DFT results

## monoclinic Cd<sub>2</sub>ZnTe<sub>3</sub> (cadmium zinc telluride) [Cm], -1% uniaxial strain along [001]
PBE results
longest distance from Zn to its first shell of neighbours: 2.743 Å
mean transverse strain: 0.316 %